{"compound": "SiO2 on the polar faces of GaN", "system": "N vacancy with added O (charge 0; spin moment 1 μB; 1.4 Å into the GaN from the interface at the Ga face (0001) of GaN; nearest its centre are O at 0.0 Å, Ga at 2.0 Å and Ga at 2.0 Å) in a stack", "method": "PBEsol on HSE06 geometries", "remark": "atoms' shifts narrowly missed their lab check; one small model of the interface", "defect-induced initial-state Ga 2p CLS of a single atom at 3.6 Å from the centre of the defect [eV]": 0.10}